DFT results

* thermal ALD of Ir on Ir(111) from Ir(CH2CHCHCH2)Cp, then O2, then NH3, doses: 10 Pa for 2 s then 100 Pa for 10 s then 100 Pa for 10 s, with 5 s purges: a mean-field microkinetic model on optB88-vdW//rev-vdW-DF2 (worse than guessing on published processes) (remark: this model missed its lab check; the model has no sink for the precursor's carbon, so any that stays limits growth; etching; that may be false, as this functional puts deposition too far uphill; the outcome rests on a by-product's vapour pressure, which is very unsure; etching may be this functional's error) net Ir growth per cycle (400 °C) -0.29 atoms/nm²